{"formula": "reaction MoH2Cp2* → MoH2(cyclo[CCHCHCHCH])(Cp)* + H* on Mo(321) precovered with 10.8 H per nm²", "case": "periodic surface cell of 1.67 square nanometres", "xc": "harmonic transition-state theory on optB88-vdW//rev-vdW-DF2", "remark": "the same calculation in rev-vdW-DF2 missed its lab check on clean surfaces' barriers; an adsorbate's ring lies on the surface, and has nearly left its metal; may be too fast, as any rise to the separated fragments isn't counted", "decadic logarithm of the forward rate coefficient in s⁻¹ at 200 °C": 9.6, "decadic logarithm of the forward rate coefficient in s⁻¹ at 300 °C": 10.1, "decadic logarithm of the forward rate coefficient in s⁻¹ at 400 °C": 10.5}